Simulation summary

| crystal | space group | functional | transverse wave speed cT in a polycrystalline solid [km s⁻¹] | θD^el [K] |
|---|---|---|---|---|
| CaMg2Te3 | Immm | PBEsol | 2.431 | 265.8 |